Simulation summary

## Ba₃Cd₂O₉Zn₄ (#12)
HSE06 results
calculated band gap: 2.52 eV

## CaF₆Rh (#148)
r2SCAN results
calculated band gap: 0.37 eV

## Cu₂P₂Sc (#164)
r2SCAN results
calculated band gap: 0.00 eV

## HPd₃Sc (#221)
r2SCAN+rVV10 results
calculated band gap: 0.00 eV

## Ga₂O₄Zn (#160)
evGW0 results
calculated band gap: 4.76 eV

## alpha-AlNaO₂
evGW0 results
calculated band gap: 8.85 eV

## ZrOsGe (Pnma)
r2SCAN results
calculated band gap: 0.00 eV

## Cl₄GeSr (#13)
vdW-DF-cx results
calculated band gap: 3.45 eV